[PET-OMAD-S (machine-learned potential)] W-Mo compound WMo₉ (P4/mmm), (110) surface, 8.9 Å film: surface energy σ = 3.03 J/m²
[HSE12] Rh-Cu compound RhCu (I4₁/amd), (101) surface, 9.9 Å film (remark: doubtful: it includes the strain energy of another functional's geometry): surface energy σ = 1.97 J/m²
[PET-OMat-S+D3(BJ) (machine-learned potential)] L12 SnPd₃ (Pm3̄m), (311) surface, 6.0 Å film: surface energy σ = 2.01 J/m²
[SevenNet-l3i5 (machine-learned potential)] lanthanum cobalt copper oxide (La₂CoCuO₆) (R3̄), (112̄0) surface, 10.9 Å film: surface energy σ = 0.53 J/m²
[GGA-PBEsol] Sn₂Pb₂SeTe₃ (C2/m), (010) surface, 6.7 Å film: surface energy σ = 0.50 J/m²
[HSE06 hybrid DFT] Pb2SnS2Te (P-3m1), (10-10) surface, 11.1 Å film (remark: doubtful: the cell's symmetry or starting geometry may have kept it from a lower structure): surface energy σ = 0.22 J/m²
[TPSS] Cd₂SeTe (Pmn2₁), (100) surface, 8.9 Å film (remark: doubtful: it includes the strain energy of another functional's geometry): surface energy σ = 0.20 J/m²
[r2SCAN+rVV10] Ti-Mn-Pt-Al compound TiMnPtAl (F4̄3m), (110) surface, 4.2 Å film (remark: doubtful): surface energy σ = 1.91 J/m²
[SevenNet-l3i5 (machine-learned potential)] lead ruthenium bismuth oxide (Pb₂RuBiO₆) (P2₁/c), (001) surface, 16.6 Å film (remark: not the ground state): surface energy σ = 0.46 J/m²
[GGA-PBEsol] thallium cadmium bromide (TlCdBr₃) (Pnma), (010) surface, 8.2 Å film (remark: doubtful: a label or description may not fit the structure that was computed): surface energy σ = 0.18 J/m²
[GGA-PBEsol] NiTiGe half-Heusler, (110) surface, 11.9 Å film: surface energy σ = 2.44 J/m²
[GGA-PBEsol] bismuth pyrotitanate (C2/m), (110) surface, 5.6 Å film: surface energy σ = 0.71 J/m²